r2SCAN+rVV10 gives a Cr-for-Mo substitution in monoclinic La₂MoO₆ (space group P2₁/c) (substituted fraction x = 1/4) an energy of substitution of 2.4 eV.
HSE06 gives Au substituting for Zn in Sc4ZrZn (space group P4/mmm) (1 in 4) an energy of substitution of -0.8 eV.
r2SCAN+D3(BJ)+SOC predicts that a Sn-for-Al substitution in Zr₃AlC₂ MAX phase (space group P6₃/mmc) (substituted fraction x = 1/6) has an energy of substitution of -1.0 eV.
optB86b-vdW gives substitutional Cu in hcp Au (substituted fraction x = 1/36) (remark: doubtful: it includes the strain energy of another functional's geometry) an energy of substitution of 0.0 eV.
r2SCAN gives a Fe-for-Si substitution in Mn5Si3-type Nb₅Si₃ (substituted fraction x = 1/12) an energy of substitution of 2.4 eV.
r2SCAN+D3(BJ) gives a W-for-As substitution in KDP-type H₆AsNO₄ (substituted fraction x = 1/4) (remark: doubtful: it includes the strain energy of another functional's geometry) an energy of substitution of -1.4 eV.
LDA gives Se substituting for W in WAs2 (space group C2/m) (1 in 12) (remark: doubtful: it includes the strain energy of another functional's geometry) an energy of substitution of 2.6 eV.
BLYP gives a Br-for-F substitution in tetragonal SrCuSF (space group P4/nmm) (substituted fraction x = 1/8) (remark: doubtful: it includes the strain energy of another functional's geometry) an energy of substitution of 4.7 eV.
r2SCAN+SOC gives a Na-for-Ca substitution in monoclinic Ba₂CaTaO₆ (space group C2/m) (substituted fraction x = 1/4) (remark: doubtful: it includes the strain energy of another functional's geometry) an energy of substitution of 5.3 eV.
r2SCAN gives a Ga-for-Rh substitution in tetragonal SrRhPF (space group P4/nmm) (substituted fraction x = 1/8) an energy of substitution of 1.7 eV.
r2SCAN predicts that a Pb-for-Li substitution in trigonal LiIO₃ (space group P3) (substituted fraction x = 1/6) has an energy of substitution of 4.9 eV.
r2SCAN+D3(BJ) gives a P-for-Ge substitution in rhombohedral Sr₃GeN₃ (space group R3̄) (substituted fraction x = 1/6) an energy of substitution of -1.7 eV.
TM gives Ga substituting for Rh in Ti2Rh (space group I4/mmm) (1 in 9) (remark: doubtful: it includes the strain energy of another functional's geometry) an energy of substitution of 1.0 eV.
r2SCAN+rVV10 gives a Te-for-As substitution in tetragonal Cu₃AsS₄ (space group I4̄2m) (substituted fraction x = 1/5) an energy of substitution of 1.3 eV.
r2SCAN+SOC gives In substituting for Ga in Zr3Ru4Ga (space group R-3m) (1 in 4) an energy of substitution of 0.5 eV.
r2SCAN+D3(BJ) predicts that a Re-for-Ta substitution (site 3 of 3) in 4Ha-TaSe₂ (substituted fraction x = 1/12) has an energy of substitution of 1.1 eV.